Calculated properties

r2SCAN run on TaC (space group Fm-3m), free-standing (111) slab, 1.16 nm thick,, 9 atomic layers, Ta-terminated on both sides, T = 300 K, transport along [1-21] (remark: not checked against measurements) finished: ballistic electrical conductance per unit width with a rigid -0.2 eV shift of the Fermi level = 5.11 G₀/nm, ballistic electrical conductance per unit width with a rigid -0.1 eV shift of the Fermi level = 4.81 G₀/nm, ballistic electrical conductance per unit width with a rigid +0.1 eV shift of the Fermi level = 8.52 G₀/nm, ballistic electrical conductance per unit width with a rigid +0.2 eV shift of the Fermi level = 8.96 G₀/nm
ωB97M-V//ωB97X-D3(BJ) run on pre-reactive complex for gas-phase ligand exchange between IrH(CO)₄ and Zn(C₂H₅)₂ to form Ir(C₂H₅)(CO)₄ and ZnH(C₂H₅), singlet spin state (remark: not checked against measurements) finished: enthalpy at 298 K with respect to the infinitely separated reactants = -18.2 kJ/mol
r²SCAN+rVV10 run on β-Si₃N₄(0001) surface with 6.0 NH₂ and 6.0 NH groups per nm², etch step (*N)2(*NH)Si(NH2) + HF(g) + H2O(g) → (*N)(*NH)SiF(NH2) + *NH + H2O(g) (HF breaking the Si-N back bond (to *N), with H2O as the proton's relay), 1.50 nm² supercell (remark: this method missed its lab check on barriers) finished: activation barrier relative to the adsorbed state = 2.33 eV, transition state energy with respect to the separated reactants = 0.82 eV, energy barrier of the back reaction from the adsorbed products = 0.83 eV
r²SCAN + transition-state theory with r²SCAN vibrations run on the Si adatom on Si-terminated C11b MoSi2(101), ideal cut, lowest-energy termination (remark: this method missed its lab check on pure metals' adatoms; this ideal face wouldn't be stable in equilibrium) finished: lg D_defect (D in cm²/s, 300 °C, ⊥ [010]) = -6.8
HSE06 on r²SCAN geometries run on BAs (space group F-43m), In_B at the B core of the 30° Shockley partial dislocation, Burgers vector 1/6⟨112⟩, line along ⟨110⟩, glide plane (111), core structure: glide set, with its core atoms paired along the line, one defect per 13.5 Å of line (remark: the same calculation in r2SCAN missed its lab check in Si) finished: segregation energy to the dislocation for charge state 0, sign chosen so that positive means attraction = 1.14 eV
DD-r²SCAN run on monoclinic HfO₂ (space group P2₁/c), Hf-site Ba complexed with Hf-site Ta (Ba_Hf–Ta_Hf), μ_tot(q = -1) = 0 μB, μ_tot(q = -2) = 1 μB (remark: the host also self-traps holes; such values missed their lab check) finished: emission FWHM at 0 K for hole capture in charge state -2 = 0.49 eV
r2SCAN run on O3≡Si• dangling bond near the SiO₂/Si(110) interface, 4.3 Å into the amorphous SiO2 from interface 2, total charge 0, reaction: Si-H + HCl → Si-Cl + H2 (remark: one path at one site in one model; not checked against measurements) finished: backward barrier = 2.51 eV
RPBE//r²SCAN+rVV10 run on OH-terminated amorphous SiO₂ (4.1 OH nm⁻²), reaction O-H* + O-Ta(NtBu)(NMe2)2* → (O)2Ta(NtBu)(NMe2)* + HNMe2 (later ligand exchange; following O-H* + Ta(NtBu)(NMe2)3 → O-Ta(NtBu)(NMe2)2* + HNMe2; the grafted Ta is bonded to one O of the surface), cell area 1.45 nm² (remark: not checked against measurements; one patch of a glass that a learned potential made) finished: E_rxn to the separated products, at the best site found = -0.25 eV
HISS run on near-interface O vacancy in the nitrided SiO₂/4H-SiC system on the polar (0001) and (000-1) faces, 5.4 Å into the amorphous SiO2 from interface 2, the C face, (000-1), of 4H-SiC against nitrided SiO2, at a site bonded to 2 Si, Fermi level at the VBM of 4H-SiC, against O2 molecules (remark: one site in one model; the carrier is trapped on other atoms nearby; its rebonding leaves an atom further out short of a bond; not checked against measurements) finished: formation energy (q = +1) = 4.20 eV
optB86b-vdW on r²SCAN geometries run on CuAl2 (space group I4/mcm), V on Al's site, rich limits set by the pure elements or spontaneous vacancies, ignoring other compounds (remark: not checked against measurements) finished: defect formation energy of dissolved V, Cu-rich chemical potentials, bulk V reference = 0.53 eV, defect formation energy of dissolved V, Al-rich chemical potentials, bulk V reference = 0.77 eV
rev-vdW-DF2 run on CH₃C(O)CHCCH₂ adsorbed on Si-terminated IrSi(011) (axes b < a < c) with 15.3 Si per nm² adsorbed beforehand, supercell area of 1.57 nm² (remark: the surface itself rearranges; the layer is metastable) finished: nearest surface Si distance from adsorbate C = 1.93 Å, nearest surface Si distance from adsorbate O = 1.69 Å, longest C-C bond length in the adsorbate = 1.52 Å, C–O bond distance in the adsorbate = 1.48 Å
r²SCAN with HSE06 band edges run on Al8SbAs7 (space group F-43m), P on Al's site, an ordered alloy, on the 16e site with 3 As + 1 Sb neighbours at a mean 2.49 Å (remark: such peaks were too low in GaN) finished: emission peak energy for radiative electron capture in charge state +2 = 0.77 eV